Simulation summary

ωB97X-D3(BJ) run on vapor-phase conversion of CuI and N₂O to CuOI and N₂ via oxygen transfer finished: r_Cu–O (new bond in product 1) = 1.71 Å, Cu–O Mayer bond order in the first product (new bond) = 1.22, q_Hirshfeld(Cu) in product 1 = 0.46 e
ωB97X-D3(BJ) run on gas-phase protolysis Cu(dmap)2 + CH3OH → Cu(CH3O)(dmap) + Hdmap, Hdmap: 1-dimethylamino-2-propanol, dmap: 1-dimethylamino-2-propoxide finished: r_Cu–O (new bond in product 1) = 1.79 Å, Cu–O Mayer bond order in the first product (new bond) = 0.91, q_Hirshfeld(Cu) in product 1 = 0.61 e, r(H–O) for the bond formed in the second product = 0.97 Å, Mayer bond order between the newly bonded H and O atoms in the second product = 0.96
ωB97X-D3(BJ) run on product complex of the gas-phase silylation Cu(hfac)(cod) + SiH4 → Cu(SiH3)(cod) + Hhfac, singlet; Hhfac: hexafluoroacetylacetone (enol), cod: 1,5-cyclooctadiene, hfac: hexafluoroacetylacetonate finished: length of the Cu–O bond that is cleaved in the reaction = 2.02 Å, MBO of the Cu–O bond that breaks in the reaction = 0.44, length of the H–Si bond that is cleaved in the reaction = 4.85 Å, MBO of the H–Si bond that breaks in the reaction = 0.00, Cu–Si separation for the bond created by the reaction = 2.30 Å, bond order (Mayer) of the Cu–Si bond formed on going from reactants to products = 0.80